DFT results

Formula & Space group & System & Functional & Remark & Lowest principal value of the elastic dipole difference, saddle point minus orientation-averaged ground state (positive = expansive) [eV] & Intermediate principal value of the saddle-point elastic dipole tensor relative to the orientation-averaged ground state (positive = expansive) [eV] & Largest principal value of the saddle-point elastic dipole tensor relative to the orientationally averaged ground-state dipole tensor (positive for lattice expansion) [eV] \\
\hline
cubic indium phosphide & F-43m, cubic & diffusion of indium-site gallium via indium vacancies, path: the lowest for long-range travel, charge -3 & r²SCAN & this method missed its lab check & -3.4 & -1.6 & 4.6 \\
wurtzite GaN & P63mc & Cl migration by the interstitial mechanism, path: the lowest for long-range travel, charge +1 & HSE & a rival form or path lies close; not checked against measurements & -10.0 & 1.0 & 14.3 \\
corundum (alumina) & - & germanium diffusing interstitially, path: the lowest for long-range travel, charge +4 & GGA-PBEsol & a rival form or path lies close; not checked against measurements & 2.0 & 8.0 & 21.5 \\
silicon-I & - & lithium diffusing interstitially, path: the lowest for long-range travel, charge +1 & HSE & the same calculation in r2SCAN missed its lab check & -0.8 & 2.8 & 2.8 \\
2H-aluminum nitride & - & carbon diffusing interstitially, path: the lowest for long-range travel within one plane, charge +2 & r²SCAN & a rival form or path lies close; not checked against measurements & -14.3 & -2.2 & 0.3 \\
CaF2-type cobalt disilicide & - & diffusion of cobalt-site niobium via cobalt vacancies, path: the lowest for long-range travel & GGA-PBEsol & a rival form or path lies close; not checked against measurements & -2.9 & 7.6 & 14.4 \\
4H-silicon carbide & - & platinum diffusing interstitially, path: the lowest for long-range travel within one plane, charge 0 & HSE & not checked against measurements & -10.2 & 3.1 & 13.0 \\
rhodium & Fm-3m, cubic & diffusion of rhodium-site magnesium via rhodium vacancies, path: the lowest for long-range travel & RPBE & the same calculation in PBEsol missed its lab check & -1.3 & 2.4 & 12.5 \\
cubic diamond (carbon) & - & diffusion of carbon-site indium via carbon vacancies, path: the lowest for long-range travel, charge +1 & HSE & the same calculation in r2SCAN missed its lab check & -17.4 & 20.6 & 60.4 \\
WC-type tantalum nitride & - & hydrogen diffusing interstitially, path: the lowest for long-range travel along one line & r²SCAN & a doubtful electronic state; not checked against measurements & -6.1 & -0.6 & 7.0 \\
monoclinic zirconia & - & diffusion of zirconium-site germanium via zirconium vacancies, path: the lowest for long-range travel along one line, charge -4 & HSE & a rival form or path lies close; not checked against measurements & -14.2 & -8.3 & 10.1 \\
wurtzite ZnO & P63mc & Mg migration by the vacancy mechanism, path: the lowest for long-range travel within one plane, on Zn's site, paired with a vacancy of Zn, charge -2 & HSE & a rival form or path lies close; not checked against measurements & -4.4 & 1.4 & 3.1 \\
α-tungsten & - & diffusion of tungsten-site aluminum via tungsten vacancies, path: the lowest for long-range travel & r²SCAN & the same calculation in PBEsol missed its lab check & -3.8 & 3.9 & 5.8 \\
hexagonal close-packed titanium & - & nitrogen diffusing interstitially, path: the lowest for long-range travel & r²SCAN & the same calculation in PBEsol missed its lab check & -4.7 & -1.0 & 8.6 \\
A-lanthanum oxide & - & cobalt diffusing interstitially, path: the lowest for long-range travel within one plane, charge 0 & HSE & a rival form or path lies close; the supercell may bias an open shell's anisotropy; not checked against measurements & -10.6 & -7.7 & 1.6 \\
fcc nickel & - & nickel vacancy diffusion, path: a nearest-neighbour hop & GGA-PBEsol & the same calculation in RPBE missed its lab check & -0.6 & -0.4 & 8.2 \\